1. ScYTa2O8 in P2, no. 3: DD-RSH-CAM+SOC calculated band-gap energy 7.22 eV
2. LaZnGa2 in R-3m, no. 166: DFT-r2SCAN calculated band-gap energy 0.00 eV